formula & symmetry & case & theory & remark & surface energy σ [J m⁻²] \\
\hline
(0 1 0) Ag$_2$Cu$_2$O$_6$Te surface & C2/m & 4.4 Å thick & HSE & not the ground state & 0.80 \\